Simulation summary

r²SCAN+rVV10 predicts that a 2D sheet of CrSBr in Pmmn (2L) has a magnetic moment per atom of 1.00 μB/atom. r2SCAN meta-GGA predicts that the (1 1 0) facet of CoMn in Pm-3m (film thickness 9.9 Å) has a magnetic moment per atom of 2.25 μB/atom. HSE06 hybrid DFT gives RuZrCa2O6 in I4/m a magnetic moment per atom of 0.20 μB/atom. DFT (PBE) predicts that Mn2P2As3Cl3 in P31m has a magnetic moment per atom of 0.87 μB/atom. LDA (VWN) predicts that a film with its surfaces parallel to the (001) planes of Fe (roughly 9 Å in thickness, outermost Fe sites occupied by Cu) has a magnetic moment per atom of 1.49 μB/atom. DFT (PBEsol) predicts that NiCo2Al6 in P-31m has a magnetic moment per atom of 0.13 μB/atom. DFT (PBE) gives the (1 1 0) facet of ZnNiMn2 in P4/mmm (film thickness 4.1 Å) a magnetic moment per atom of 2.08 μB/atom. DFT (PBEsol) gives the (0001) surface of ilmenite NiTiO3 in R-3 (4.5 Å film) (remark: not the ground state) a magnetic moment per atom of 0.40 μB/atom. r2SCAN meta-GGA predicts that the (1 1 1) facet of L12 PtCo3 (film thickness 6.2 Å) has a magnetic moment per atom of 1.56 μB/atom. BLYP gives Al5Ni4Co in Cmmm a magnetic moment per atom of 0.03 μB/atom. r2SCAN meta-GGA gives a film with its surfaces parallel to the (100) planes of MnLaAs (film thickness ~8 Å, plane indexed on the ordered lattice, Y replacing the outermost La atoms) a magnetic moment per atom of 0.71 μB/atom. vdW-DF-C09 predicts that the (0 0 1) facet of AuNi in C2/m (film thickness 8.6 Å) has a magnetic moment per atom of 0.22 μB/atom. DFT-LDA gives the (1 0 0) facet of Ni2Pt in I4/mmm (film thickness 5.3 Å) a magnetic moment per atom of 0.62 μB/atom. vdW-DF-cx gives VTi2Zr2N5 in Imm2 a magnetic moment per atom of 0.04 μB/atom. rVV10 predicts that a (110) film of Co2Pd (about 7 Å thick ({100} on the underlying cubic axes), with Cu for the outermost Pd) has a magnetic moment per atom of 1.21 μB/atom. DFT-LDA gives a sheet of VSe2 in P-3m1 (2 layers) a magnetic moment per atom of 0.00 μB/atom. DFT (PBEsol) predicts that NiCoFe2 in Cmcm has a magnetic moment per atom of 1.93 μB/atom. RPBE predicts that the (1 1 0) facet of Cu2Co in I4/mmm (film thickness 8.7 Å) has a magnetic moment per atom of 0.56 μB/atom. DFT (PBE) gives the (1 0 0) facet of Cu2Sb-type AlMnGe in P4/nmm (film thickness 9.6 Å) a magnetic moment per atom of 0.75 μB/atom. DFT (PBEsol) gives the (11-20) surface of TiCrCN in R3m (8.9 Å film) (remark: not the ground state) a magnetic moment per atom of 0.10 μB/atom. DFT (PBEsol) gives the (1 0 0) facet of NiFe4 in C2/m (film thickness 5.7 Å) a magnetic moment per atom of 2.33 μB/atom. WC predicts that RuZrCaSrO6 in I-4 has a magnetic moment per atom of 0.20 μB/atom. r2SCAN meta-GGA gives Ni4FeY in P-6m2 a magnetic moment per atom of 0.71 μB/atom. When Ni4FeY (P6/mmm) is measured, the saturation moment per atom is 0.597 μB. DFT (PBE) predicts that a film with its surfaces parallel to the (110) planes of FeNi (roughly 10 Å in thickness, outermost Fe sites occupied by Mn) has a magnetic moment per atom of 1.82 μB/atom.